a-InGaZnO4 (low density, 5.24 g/cc), Zn atom (bonded to 4 O; 3.39 Å from the defect) at an O vacancy (charge 0; the missing O was bonded to 1 In, 1 Ga and 1 Zn; nearest metals In at 1.4 Å, Ga at 1.4 Å, Zn at 2.6 Å, Zn at 3.4 Å and Zn at 3.5 Å) / r2SCAN (remark: such values missed their lab check; a learned potential made the glass; the sign means little, as η is near 1) / C_Q (e²qQ/h) of ⁶⁷Zn -23.2 MHz / electric-field-gradient (EFG) asymmetry η 0.90